Simulation summary

a-HfO2 (6.7 OH/nm²), reaction O-[C2H6ClSi]* + HfCl4 → O-HfCl3* + [C2H6ClSi]Cl at a full inhibitor layer of dichlorodimethylsilane (bound by SiMe2Cl2 + H* → SiC2H6Cl* + HCl; 3.3 per nm²), in-plane cell area 1.19 nm², pressure of the gas 10 Pa | transition-state theory on rev-vdW-DF2//r2SCAN+rVV10 (remark: not checked against measurements; from a constrained structure, not a true saddle; one patch of a glass that a learned potential made; with estimated vibrations) | log10 of the net rate per site in s⁻¹ at 150 °C, ignoring competing reactions -22.2 | log10 of the net rate per site in s⁻¹ at 250 °C, ignoring competing reactions -18.2 | log10 of the net rate per site in s⁻¹ at 350 °C, ignoring competing reactions -15.5
(101) surface of α-cristobalite SiO2 at a coverage of 4.9 OCH3 nm⁻², reaction OMe* + MoCl5 → Cl* + MoCl4(OMe), in-plane cell area 1.63 nm², pressure of the gas 10 Pa | transition-state theory on r2SCAN+rVV10 (remark: this method missed its lab check on sticking probabilities; an approximate top, which may be no true saddle; with estimated vibrations) | log10 of the net rate per site in s⁻¹ at 150 °C, ignoring competing reactions -8.1 | log10 of the net rate per site in s⁻¹ at 250 °C, ignoring competing reactions -7.0 | log10 of the net rate per site in s⁻¹ at 350 °C, ignoring competing reactions -6.2 | log10 of the net rate per site in s⁻¹ at 450 °C, ignoring competing reactions -5.6